Computed values

With PBE-D3, we obtain for N2 adsorbed on NaF(001) under +2% strain a distance from the site of 2.69 Å and a shift of the vacuum level of -0.033 eV.

With PBE-D3, we obtain for C2H4 adsorbed at the Ca site of MgO(001) under −3% strain a distance from the site of 3.01 Å and a shift of the vacuum level of -0.26 eV.